{"formula": "LiCaPuF8", "sg": "#5", "xc": "r2SCAN", "magnetic moment at the Pu site [μ_B]": 2.69}
{"formula": "C16H20CuMo6N6O22", "sg": "P-1", "xc": "r2SCAN+rVV10", "magnetic moment at the Cu site [μ_B]": 0.73}